Simulation summary

1. Ca₂Pd₃Ge (space group R3̄m): phonons alone in r2SCAN, at 300 K electron λ_mfp (300 K, r2SCAN) 16.3 nm
2. Ac₂GeBr (space group R3̄m): phonons alone in r2SCAN, at 300 K electron λ_mfp (300 K, r2SCAN) 5.5 nm
3. LiPd₂H (space group I4/mmm): phonons alone in r2SCAN, at 300 K electron λ_mfp (300 K, r2SCAN) 25.7 nm
4. TiTcAs₂ (space group Pmc2₁): phonons alone in r2SCAN, at 300 K electron λ_mfp (300 K, r2SCAN) 2.1 nm
5. ScTiN2 (space group R-3m): phonons alone in r2SCAN, at 300 K electron λ_mfp (300 K, r2SCAN) 6.8 nm
6. Th₂BeAlSi₂ (space group Imm2): phonons alone in r2SCAN, at 300 K electron λ_mfp (300 K, r2SCAN) 9.1 nm
7. HfBCl (space group P3̄m1): phonons alone in r2SCAN, at 300 K electron λ_mfp (300 K, r2SCAN) 10.8 nm
8. Nb₃Ru (space group Fm3̄m): phonons alone in r2SCAN, at 300 K electron λ_mfp (300 K, r2SCAN) 11.3 nm
9. ordered Mg₀.₅Zn₀.₅Ag (space group P4/mmm): phonons alone in r2SCAN, at 300 K electron λ_mfp (300 K, r2SCAN) 19.0 nm
10. La3InI3 (space group Pm-3m): phonons alone in r2SCAN, at 300 K electron λ_mfp (300 K, r2SCAN) 14.7 nm
11. Li2PtGa (space group F-43m): phonons alone in r2SCAN, at 300 K electron λ_mfp (300 K, r2SCAN) 10.6 nm
12. CsIr₂In₉ (space group P6/mmm): phonons alone in r2SCAN, at 300 K electron λ_mfp (300 K, r2SCAN) 19.5 nm